Calculated properties

1. low-density a-InGaZnO4 model with ρ = 5.24 g·cm⁻³, Ga atom (with a share of the trapped electrons; neighbours O at 1.90, 1.92 and 1.95 Å; nearest metal Zn at 2.55 Å; 1.58 Å from the defect) at an O vacancy (charge 0; the missing O was bonded to 1 Ga and 2 Zn; nearest metals Ga at 1.6 Å, Zn at 1.7 Å, Zn at 2.1 Å, Zn at 2.9 Å and Ga at 3.0 Å): LAK ΔSCF on r2SCAN geometries (remark: not checked against measurements; a learned potential made the glass; includes a lasting rearrangement of the glass) Ga 2p core-level shift (CLS) from the mean Ga binding energy in the pristine film -0.61 eV
2. SiO2 on the polar faces of GaN, Ga atom (bonded to 4 N at 1.88 to 2.29 Å; 2.0 Å from the defect's centre; 5.8 Å into the GaN from the interface at the N face (000-1) of GaN) at interstitial H (charge +1; 4.7 Å into the GaN from the interface at the Ga face (0001) of GaN) in a stack: HSE06 ΔSCF (remark: atoms' shifts narrowly missed their lab check; one small model of the interface) Ga 2p binding energy shift referenced to the average in the interior of defect-free GaN 1.11 eV
3. amorphous In-Ga-Zn oxide (In:Ga:Zn = 2:1:2), metal with a share of the trapped electrons at an O vacancy (charge 0): HSE06 ΔSCF on r2SCAN geometries (remark: not checked against measurements; a learned potential made the glass; some sites may ionize in a larger cell) mean shift in Ga 2p core-electron binding energy (ΔCEBE) across 11 sites where the atom is gallium, measured from that element's average in the defect-free film -0.28 eV, ΔEB(Ga 2p) relative to the Ga average in the defect-free film (minimum of 11 Ga sites) -1.00 eV, Ga 2p BE shift vs. the defect-free film's Ga mean (highest of 11 sites occupied by Ga) 0.14 eV, 1σ width of the Ga 2p core-level shift (CLS) distribution for the 11 sites where that species is Ga 0.31 eV, mean Ga 2p core-level binding-energy shift over the 8 sites bonded to 3 O (relative to the Ga mean in the defect-free film) -0.32 eV, mean Ga 2p core-level binding-energy shift over the 3 sites bonded to 4 O (relative to the Ga mean in the defect-free film) -0.18 eV
4. amorphous Ga2O3, Ga atom (with a share of the trapped electrons; neighbours O at 1.89, 1.98, 2.03 and 2.04 Å; nearest metal Ga at 2.45 Å; 1.5 Å from the defect) at an O vacancy (charge 0; the missing O was bonded to 3 Ga; nearest metals Ga at 1.4 Å, Ga at 1.5 Å, Ga at 2.3 Å, Ga at 3.2 Å and Ga at 3.6 Å): HSE06 ΔSCF on r2SCAN geometries (remark: not checked against measurements; a learned potential made the glass) Ga 2p core-level shift (CLS) from the mean Ga binding energy in the pristine film -0.99 eV